We ran r²SCAN+rVV10 on 1T-hafnium diselenide [P3̄m1] (+1% uniaxial deformation along [0001]) and found that its strain-induced change in total energy is 0.229 meV per atom and its uniaxial stress σ (positive in tension) is 0.320 GPa.